Simulation summary

At the r2SCAN level, PuMgRhIn<sub>3</sub> in Pmma, no. 51 shows a ΔE<sub>f</sub> of -0.51 eV per atom. At the r2SCAN level, Ru3Sn in P4/mmm shows a ΔE<sub>f</sub> of 0.23 eV per atom.